DFT results

| compound | theory | result |
|---|---|---|
| substitutional gallium impurity at the a-Ti0.33(Si,Ge)0.67-on-Si0.5Ge0.5 contact (sample 4, atomic plane 3, Si site 2, first shell of 1 Ge and 3 Si) | DFT (r2SCAN) | volume change on adding the dopant 1.70 Å3; residual energy after dopant removal 0.0014 eV; absolute residual ΔV after dopant removal 0.20 Å3 |
| B_Si at the a-Ti0.50Si0.50/Si contact (plane 5, site 1, 4 Si neighbours, sample 1) | DFT (r2SCAN) | volume change on adding the dopant -12.1 Å3; residual energy after dopant removal 0.00069 eV; absolute residual ΔV after dopant removal 0.10 Å3 |
| Ga_Si at the a-Ti0.50Si0.50/Si contact (plane 5, site 1, 4 Si neighbours, sample 1) | a tunnelling model on r2SCAN (VASP, relaxed) | log₁₀ of contact resistivity ρ_c in Ω-cm² -9.33 |
| a Σ5(210) grain boundary in Mo with C for its tight atom | DFT (r2SCAN) | ΔE_seg per defect -2.48 eV; excess volume per unit grain boundary area 0.494 Å |
| Σ17(530) grain boundary in Ir, second form, with its tight atom taken out | PET-MAD (a learned potential) | ΔE_seg per defect -0.768 eV; grain boundary formation energy 2.17 J/m2; excess volume per unit grain boundary area 0.488 Å |
| atomic oxygen on the Co monolayer supported on Pt(111) at a strain of -4% | BEEF-vdW (Quantum ESPRESSO) | adsorption energy E_ads of O at 1/4 monolayer -2.80 eV; adsorption energy of oxygen on increasing the coverage from 1/4 to 1/2 ML -2.02 eV; oxygen adsorption energy for the coverage step from 1/2 to 1 ML -1.55 eV; work function shift at 1/4 ML coverage 0.54 eV |
| (10-15) ruthenium grain boundary decorated with S in interstitial void 3 and on the loosely packed Ru site plus C on the tightly packed Ru site | PET-MAD (a learned potential) | ΔE_seg per defect -0.977 eV; grain boundary formation energy 0.264 J/m2; excess volume per unit grain boundary area 1.09 Å |
| Sb for Si in plane 2 (site 4, with 2 Ti and 3 Si as neighbours) at a contact of amorphous Ti0.50Si0.50 on Si, sample 23 | r2SCAN (VASP, unrelaxed) | ΔE_seg (bulk reference) -1.77 eV; change in n-type Schottky barrier height -0.254 eV |